(001) monoclinic cobalt niobium oxide CoNbO4 surface (C2/m, No. 12) by the study of adsorption in HSE06 (starting from r²SCAN's structures) → H2O adsorption energy (HSE06) -1.00 eV, NH3 adsorption energy (HSE06) -1.41 eV, ΔEad(H2O) − ΔEad(NH3) from hybrid DFT (HSE06) 0.40 eV
(001) scheelite hafnium germanate surface, slab: large by the study of adsorption in HSE06 (starting from r²SCAN's structures) → H2O adsorption energy (HSE06) -0.84 eV, NH3 adsorption energy (HSE06) -0.93 eV, ΔEad(H2O) − ΔEad(NH3) from hybrid DFT (HSE06) 0.09 eV
(010) monoclinic Ag2O4SiZn surface (Pc, No. 7) by the study of adsorption in HSE06 (starting from r²SCAN's structures) → H2O adsorption energy (HSE06) -0.60 eV, NH3 adsorption energy (HSE06) -0.83 eV, ΔEad(H2O) − ΔEad(NH3) from hybrid DFT (HSE06) 0.22 eV
(110) tetragonal AgBHg2Se4 surface (I-4, No. 82), slab: large by the study of adsorption in HSE06 (starting from r²SCAN+rVV10's structures) → H2O adsorption energy (HSE06) -0.40 eV
(10-11) rhombohedral Cs2I6O18Pt surface (R-3, No. 148) by the study of adsorption in HSE06 (starting from r²SCAN's structures) → H2O adsorption energy (HSE06) -0.71 eV
monoclinic Ca2Nb2O7 (calcium pyroniobate) (P21/c, No. 14), (010) slab by the study of adsorption in HSE06 (starting from r²SCAN's structures) → H2O adsorption energy (HSE06) -0.98 eV
(102) tetragonal magnesium beryllium telluride MgBeTe2 surface (I-42d, No. 122), slab: large by the study of adsorption in HSE06 (starting from r²SCAN+rVV10's structures) → H2O adsorption energy (HSE06) -1.06 eV
(10-12) trigonal magnesium vanadium oxide Mg2VO3 surface (P-3m1, No. 164) by the study of adsorption in HSE06 (starting from r²SCAN's structures) → H2O adsorption energy (HSE06) -0.55 eV, NH3 adsorption energy (HSE06) -0.66 eV, ΔEad(H2O) − ΔEad(NH3) from hybrid DFT (HSE06) 0.11 eV
(0001) ilmenite-type zinc metatitanate surface (R-3, No. 148), slab: large by the study of adsorption in HSE06 (starting from r²SCAN's structures) → H2O adsorption energy (HSE06) -0.68 eV, NH3 adsorption energy (HSE06) -0.95 eV, ΔEad(H2O) − ΔEad(NH3) from hybrid DFT (HSE06) 0.27 eV
(010) triclinic NaNdO8S2 surface (P-1, No. 2) by the study of adsorption in HSE06 (starting from r²SCAN's structures) → H2O adsorption energy (HSE06) -0.88 eV, NH3 adsorption energy (HSE06) -0.97 eV, ΔEad(H2O) − ΔEad(NH3) from hybrid DFT (HSE06) 0.08 eV
(0001) MAX-phase CGaTa2 surface by the study of adsorption in HSE06 (starting from r²SCAN's structures) (remark: on one of two sides that nearly tie) → H2O adsorption energy (HSE06) -0.66 eV
(2-1-12) trigonal O6SbTiY surface (P312, No. 149) by the study of adsorption in HSE06 (starting from r²SCAN's structures) → H2O adsorption energy (HSE06) -1.17 eV, NH3 adsorption energy (HSE06) -1.41 eV, ΔEad(H2O) − ΔEad(NH3) from hybrid DFT (HSE06) 0.24 eV